{"formula": "tetragonal LaNiIrAs2", "sg": "P4/nmm", "xc": "r²SCAN", "elastic constant (C11) [GPa]": 205, "elastic constant (C12) [GPa]": 103, "elastic constant (C13) [GPa]": 106, "elastic constant (C33) [GPa]": 212, "elastic constant (C44) [GPa]": 56.5, "elastic constant (C66) [GPa]": 47.9}
{"formula": "orthorhombic YCmZr2O7", "sg": "Imma", "xc": "r²SCAN", "hole mass (along a) [m_e]": 5.1, "hole mass (along c) [m_e]": 9.6, "hole mass (along b) [m_e]": 16}
{"formula": "tetragonal BaCoPdSb2", "sg": "P4/nmm", "xc": "r²SCAN", "net moment [μB/atom]": 0.00}
{"formula": "cubic TiTaMoMn", "sg": "F-43m", "xc": "r²SCAN", "theoretical band gap with spin-orbit coupling [eV]": 0.00}